film of ruthenium(0001) on gallium nitride (11$\bar{2}$0) (wurtzite type) by r²SCAN+rVV10 => spacing 1.89 Å
film of iridium(111) on magnesium silicon nitride (100) (β-NaFeO2 type) by r²SCAN+rVV10 => spacing 2.12 Å